Simulation summary

Compound  Symmetry  System  Method  Result
Eu2In  Pnma  (100) surface, ending in Eu over Eu  r2SCAN  surface relaxation Δz of the outer Eu atoms (relative to the slab center, outward positive) -0.03 angstrom
YVO4  I41/amd  (100) surface, ending in O over YVO2  r2SCAN  surface relaxation Δz of the outer O atoms (relative to the slab center, outward positive) -0.06 angstrom
(111) protactinium mononitride surface  Fm-3m, #225  top layer a half-occupied layer of N, then Pa  r2SCAN  surface relaxation Δz of the outer N atoms (relative to the slab center, outward positive) -0.53 angstrom
(110) nickel(II) metavanadate surface  C2/c, #15  top layer O (out of VO2), then VO (out of VO2) and O  r2SCAN+U  surface relaxation Δz of the outer O atoms (relative to the slab center, outward positive) -0.09 angstrom
(111) ScZr3N surface  Pm-3m, #221  top layer a half-occupied layer of N, then ScZr3  r2SCAN  surface relaxation Δz of the outer N atoms (relative to the slab center, outward positive) -1.11 angstrom
(0001) Ba2CaC6O6N6 surface  R-3, #148  top layer Ba, then C3O3N3  r2SCAN  surface relaxation Δz of the outer Ba atoms (relative to the slab center, outward positive) -0.63 angstrom
(100) EuMgPb surface  Pnma, #62  top layer Eu, then Mg  r2SCAN  surface relaxation Δz of the outer Eu atoms (relative to the slab center, outward positive) -0.19 angstrom
(110) B1 strontium monoselenide surface  -  top layer SrSe, then SrSe  r2SCAN+rVV10  surface relaxation Δz of the outer Sr atoms (relative to the slab center, outward positive) -0.16 angstrom; surface relaxation Δz of the outer Se atoms (relative to the slab center, outward positive) 0.00 angstrom
(113) alpha-mercury diiodide surface  P4_2/nmc, #137  top layer I, then Hg  r2SCAN+rVV10  surface relaxation Δz of the outer I atoms (relative to the slab center, outward positive) 0.35 angstrom
In2F3  C2/m  (100) surface, ending in In over F  r2SCAN  surface relaxation Δz of the outer In atoms (relative to the slab center, outward positive) -0.71 angstrom
(010) SrCa2Ag surface  Cmcm, #63  top layer Sr, then 2 Ca  r2SCAN  surface relaxation Δz of the outer Sr atoms (relative to the slab center, outward positive) -0.10 angstrom
(100) rubidium chlorochromate surface  P2_1/c, #14  top layer Cl, then CrO  r2SCAN  surface relaxation Δz of the outer Cl atoms (relative to the slab center, outward positive) 0.01 angstrom
Y2CrO6  C2/c  (001) surface, ending in YO over O  r2SCAN  surface relaxation Δz of the outer O atoms (relative to the slab center, outward positive) 0.15 angstrom; surface relaxation Δz of the outer Y atoms (relative to the slab center, outward positive) -0.32 angstrom
(100) Mn3Co20B6 surface  Fm-3m, #225  top layer a half-occupied layer of Mn, then B  r2SCAN  surface relaxation Δz of the outer Mn atoms (relative to the slab center, outward positive) -0.14 angstrom
(010) chromium(III) metaphosphate surface  P2_1/c, #14  top layer O, then PO  r2SCAN+U  surface relaxation Δz of the outer O atoms (relative to the slab center, outward positive) 0.12 angstrom
(10-11) ScHfN2 surface  R-3m, #166  top layer a half-occupied layer of Sc, then N  r2SCAN  surface relaxation Δz of the outer Sc atoms (relative to the slab center, outward positive) -0.15 angstrom
Sc3RuSi3  Pnma  (101) surface, ending in Ru over ScSi  r2SCAN  surface relaxation Δz of the outer Ru atoms (relative to the slab center, outward positive) -0.52 angstrom
Ti3AlO  Cmcm  (130) surface, ending in Al over 3 Ti  r2SCAN  surface relaxation Δz of the outer Al atoms (relative to the slab center, outward positive) 0.06 angstrom
(001) BaMn2Sn2 surface  I4/mmm, #139  top layer a half-occupied layer of Ba, then Sn  r2SCAN  surface relaxation Δz of the outer Ba atoms (relative to the slab center, outward positive) -0.35 angstrom
(110) Sr3Al2Bi4 surface  C2/c, #15  top layer Bi, then Al  r2SCAN+rVV10  surface relaxation Δz of the outer Bi atoms (relative to the slab center, outward positive) 0.23 angstrom
(110) La5Ni6In11 surface  Cmmm, #65  top layer a half-occupied layer of In, then La and Ni  r2SCAN  surface relaxation Δz of the outer In atoms (relative to the slab center, outward positive) -0.01 angstrom
(112) YSc2Zn surface  Immm, #71  top layer Sc, then YZn  r2SCAN  surface relaxation Δz of the outer Sc atoms (relative to the slab center, outward positive) -0.12 angstrom
(10-1) SrRhSb surface  P2_1/c, #14  top layer Rh, then SrSb  r2SCAN+rVV10  surface relaxation Δz of the outer Rh atoms (relative to the slab center, outward positive) -1.61 angstrom
(021) BaVN2 surface  Cmce, #64  top layer Ba, then N  r2SCAN  surface relaxation Δz of the outer Ba atoms (relative to the slab center, outward positive) -0.08 angstrom
(0001) D019 yttrium trialuminide surface  -  top layer YAl3, then YAl3  r2SCAN  surface relaxation Δz of the outer Y atoms (relative to the slab center, outward positive) -0.07 angstrom; surface relaxation Δz of the outer Al atoms (relative to the slab center, outward positive) 0.06 angstrom
ZrTiO4  P2/c  (010) surface, ending in 2 O over Zr  r2SCAN  surface relaxation Δz of the outer O atoms (relative to the slab center, outward positive) -0.01 angstrom
(011) ZnH2Se2O8 surface  P2_1/c, #14  top layer O (out of H2O), then O, Se, 2 H (out of H2O) and 2 O  r2SCAN  surface relaxation Δz of the outer O atoms (relative to the slab center, outward positive) -0.51 angstrom
(110) Zr3Zn3C surface  Fd-3m, #227  top layer a half-occupied layer of ZnC, then 2 Zr  r2SCAN  surface relaxation Δz of the outer Zn atoms (relative to the slab center, outward positive) -0.27 angstrom; surface relaxation Δz of the outer C atoms (relative to the slab center, outward positive) -1.99 angstrom
As2S5  Fdd2  (100) surface, ending in AsS over S  r2SCAN+rVV10  surface relaxation Δz of the outer S atoms (relative to the slab center, outward positive) -0.29 angstrom; surface relaxation Δz of the outer As atoms (relative to the slab center, outward positive) -0.32 angstrom
(10-10) LaCrTeO6 surface  P-31c, #163  top layer Cr (out of CrTe), then a half-occupied layer of O, a half-occupied layer of O, Te (out of CrTe) and La2O4  r2SCAN+U  surface relaxation Δz of the outer Cr atoms (relative to the slab center, outward positive) -0.27 angstrom
Y3In5  Cmcm  (111) surface, ending in Y over Y and 2 In  r2SCAN  surface relaxation Δz of the outer Y atoms (relative to the slab center, outward positive) -0.18 angstrom
CsNa2Si17  Fd-3m  (100) surface, ending in half a plane of Na over 2 Si  r2SCAN  surface relaxation Δz of the outer Na atoms (relative to the slab center, outward positive) -0.08 angstrom